Calculated properties

crystal  symmetry  theory  result
O11SrTa4  P6322  r2SCAN  zz component of the Sr electric-field-gradient tensor in its principal axis system -1.09 ×10²¹ V/m²; EFG asymmetry parameter η at the Sr site 0.00; Sr quadrupolar coupling constant C_Q (absolute value) 8.04 MHz; highest Sr NQR frequency 1.34 MHz
Fr3Se3Si  C2/m  r2SCAN+rVV10  mean atomic volume 39.2 Å3/atom
RbMgP  P4/nmm  r2SCAN + spin-orbit coupling  band gap E_g including spin-orbit coupling (r2SCAN) 2.16 eV
Sc6Pd5Ge  Immm  r2SCAN  λ at the reflectance dip 460 nm; reflectance at the local minimum of the reflection spectrum 26 %
Mg15Si  P-6m2  r2SCAN  imaginary part of the interband dielectric function at 3 eV 3.7; imaginary part of the interband dielectric function at 5 eV 0.69
Ga6Ni4Sr  P-6m2  r2SCAN  maximum ρλ over the transport axes 26.4 ×10⁻¹⁶ Ω m²
K3S6SmTm2  C2/m  r2SCAN+rVV10  b-axis electron effective mass 0.49 m_0; m_e* along a 0.49 m_0; m_e* (⊥ ab) 0.71 m_0
Cu3In2Pd3  Pmmm  r2SCAN  average partial charge on palladium by Bader partitioning -0.47 e; average partial charge on copper by Bader partitioning 0.04 e; average partial charge on indium by Bader partitioning 0.65 e